First-principles data

a collision-limit estimate on ωB97M(2)//PBE0-D3(BJ) run on gas-phase reaction ZnH(OSiMe3) → ZnH + OSiMe3 (remark: not checked against measurements) finished: upper-bound log10 k(p→∞) at 200 °C, with k in s⁻¹ = -32.9, upper-bound log10 k(p→∞) at 300 °C, with k in s⁻¹ = -24.0, upper-bound log10 k(p→∞) at 400 °C, with k in s⁻¹ = -17.8
a collision-limit estimate on r2SCAN-D4//PBE0-D3(BJ) run on gas-phase reaction SnH2F2 → SnH2F + F (remark: not checked against measurements) finished: upper-bound log10 k(p→∞) at 200 °C, with k in s⁻¹ = -36.5, upper-bound log10 k(p→∞) at 300 °C, with k in s⁻¹ = -27.1, upper-bound log10 k(p→∞) at 400 °C, with k in s⁻¹ = -20.5
a collision-limit estimate on ωB97M(2)//PBE0-D3(BJ) run on gas-phase reaction PMe2(NEtMe) → PMe2 + NEtMe (remark: not checked against measurements) finished: upper-bound log10 k(p→∞) at 200 °C, with k in s⁻¹ = -12.8, upper-bound log10 k(p→∞) at 300 °C, with k in s⁻¹ = -7.1, upper-bound log10 k(p→∞) at 400 °C, with k in s⁻¹ = -3.1
a collision-limit estimate on ωB97M(2)//PBE0-D3(BJ) run on the gas-phase reaction BMe(OMe)2 → BMe(OMe) + OMe (remark: not checked against measurements) finished: upper-bound log10 k(p→∞) at 200 °C, with k in s⁻¹ = -42.6, upper-bound log10 k(p→∞) at 300 °C, with k in s⁻¹ = -31.8, upper-bound log10 k(p→∞) at 400 °C, with k in s⁻¹ = -24.2
a collision-limit estimate on ωB97M(2)//PBE0-D3(BJ) run on gas-phase reaction ZrF4(PH3) → ZrF4 + PH3 (remark: not checked against measurements) finished: upper-bound log10 k(p→∞) at 200 °C, with k in s⁻¹ = 12.2, upper-bound log10 k(p→∞) at 300 °C, with k in s⁻¹ = 12.9
a collision-limit estimate on ωB97M-V//PBE0-D3(BJ) run on the gas-phase reaction [Hf(OH)4]2 → 2 Hf(OH)4 (remark: not checked against measurements) finished: upper-bound log10 k(p→∞) at 200 °C, with k in s⁻¹ = 5.2, upper-bound log10 k(p→∞) at 300 °C, with k in s⁻¹ = 8.0, upper-bound log10 k(p→∞) at 400 °C, with k in s⁻¹ = 10.0
a collision-limit estimate on PBE0-D3(BJ) run on gas-phase reaction AlCl2(acac) → AlCl(acac) + Cl, acac: acetylacetonato (remark: not checked against measurements) finished: upper-bound log10 k(p→∞) at 200 °C, with k in s⁻¹ = -39.3, upper-bound log10 k(p→∞) at 300 °C, with k in s⁻¹ = -29.4, upper-bound log10 k(p→∞) at 400 °C, with k in s⁻¹ = -22.4
a collision-limit estimate on ωB97M(2)//PBE0-D3(BJ) run on gas-phase reaction InH2(NCO) → InH2 + NCO (remark: not checked against measurements) finished: upper-bound log10 k(p→∞) at 200 °C, with k in s⁻¹ = -26.9, upper-bound log10 k(p→∞) at 300 °C, with k in s⁻¹ = -19.1, upper-bound log10 k(p→∞) at 400 °C, with k in s⁻¹ = -13.7
a collision-limit estimate on CCSD(T)//PBE0-D3(BJ) run on the gas-phase reaction Fe(CO)4(CNMe) → Fe(CO)3(CNMe) + CO, CNMe: methyl isocyanide (remark: not checked against measurements; a ground state's spin is unsure; a large T1 diagnostic) finished: upper-bound log10 k(p→∞) at 200 °C, with k in s⁻¹ = 0.5, upper-bound log10 k(p→∞) at 300 °C, with k in s⁻¹ = 3.9, upper-bound log10 k(p→∞) at 400 °C, with k in s⁻¹ = 6.3
a collision-limit estimate on r2SCAN-D4//PBE0-D3(BJ) run on gas-phase reaction MnCl → Mn + Cl (remark: not checked against measurements) finished: upper-bound log10 k(p→∞) at 200 °C, with k in s⁻¹ = -29.7, upper-bound log10 k(p→∞) at 300 °C, with k in s⁻¹ = -22.0, upper-bound log10 k(p→∞) at 400 °C, with k in s⁻¹ = -16.6
a collision-limit estimate on r2SCAN-D4//PBE0-D3(BJ) run on gas-phase reaction Co(acac)(C2H4)2 → Co(C2H4)2 + acac, acac: acetylacetonato (remark: not checked against measurements; a ground state's spin is unsure) finished: upper-bound log10 k(p→∞) at 200 °C, with k in s⁻¹ = -16.9, upper-bound log10 k(p→∞) at 300 °C, with k in s⁻¹ = -10.6, upper-bound log10 k(p→∞) at 400 °C, with k in s⁻¹ = -6.1
a collision-limit estimate on ωB97M-V//PBE0-D3(BJ) run on gas-phase reaction Hf(NMe2)3(hfac) → Hf(NMe2)3 + hfac, hfac: hexafluoroacetylacetonato (remark: not checked against measurements) finished: upper-bound log10 k(p→∞) at 200 °C, with k in s⁻¹ = -40.0, upper-bound log10 k(p→∞) at 300 °C, with k in s⁻¹ = -29.2, upper-bound log10 k(p→∞) at 400 °C, with k in s⁻¹ = -21.7
a collision-limit estimate on r2SCAN-D4//PBE0-D3(BJ) run on gas-phase reaction GaMe2Cl → GaMeCl + Me (remark: not checked against measurements) finished: upper-bound log10 k(p→∞) at 200 °C, with k in s⁻¹ = -13.5, upper-bound log10 k(p→∞) at 300 °C, with k in s⁻¹ = -8.0, upper-bound log10 k(p→∞) at 400 °C, with k in s⁻¹ = -4.1
a collision-limit estimate on CCSD(T)//PBE0-D3(BJ) run on the gas-phase reaction InCl2(hfac) → InCl2 + hfac, hfac: hexafluoroacetylacetonato (remark: not checked against measurements) finished: upper-bound log10 k(p→∞) at 200 °C, with k in s⁻¹ = -19.7, upper-bound log10 k(p→∞) at 300 °C, with k in s⁻¹ = -12.6, upper-bound log10 k(p→∞) at 400 °C, with k in s⁻¹ = -7.6
a collision-limit estimate on r2SCAN-D4//PBE0-D3(BJ) run on gas-phase reaction TaHF4 → TaF4 + H (remark: not checked against measurements) finished: upper-bound log10 k(p→∞) at 200 °C, with k in s⁻¹ = -14.8, upper-bound log10 k(p→∞) at 300 °C, with k in s⁻¹ = -9.3, upper-bound log10 k(p→∞) at 400 °C, with k in s⁻¹ = -5.4
a collision-limit estimate on PBE0-D3(BJ) run on gas-phase reaction GaCl2(NHEt) → GaCl2 + NHEt (remark: not checked against measurements) finished: upper-bound log10 k(p→∞) at 200 °C, with k in s⁻¹ = -16.2, upper-bound log10 k(p→∞) at 300 °C, with k in s⁻¹ = -10.0, upper-bound log10 k(p→∞) at 400 °C, with k in s⁻¹ = -5.7